First-principles data

When interstitial F at the Σ11 (113)[1-10] symmetric tilt grain boundary in L12 Al3Sc (0.9 at/nm² of solute) is calculated with RPBE (remark: not checked against measurements), the most-stable-site segregation energy, bulk Al3Sc same-site reference, negative when bound is -1.18 eV.